First-principles data

As on Si's site next to P on C's site in 4H-SiC (P63mc) (on the hexagonal site of C and the quasi-cubic site of Si, net spin 1 μB at charge +1 and 0 μB at charge 0) was studied in DFT (r2SCAN) (remark: one charge is never the lowest (negative U); the same atoms are lower as another defect; this method missed its lab check), where its transition level above valence band (+1/0) equals 2.07 eV and its transition level below conduction band (+1/0) equals 0.54 eV. Within HSE06 on r²SCAN geometries, an O atom (bonded to 2 In and 2 Zn; 3.41 Å from the defect) at an O vacancy with one H 4.2 Å away (charge -1; as H on metal; the missing O was bonded to 1 In and 2 Ga; the metals nearest to the vacant site are Zn at 1.7 Å, In at 1.8 Å, In at 2.3 Å, In at 2.4 Å and Ga at 3.5 Å) in amorphous In-Ga-Zn oxide (In:Ga:Zn = 4:1:1) (remark: such values missed their lab check; a learned potential made the glass; metals trap two of the electrons, and in HSE06 such forms are almost never as stable as charge +1) is found to have a quadrupole coupling C_Q of ¹⁷O of 2.78 MHz.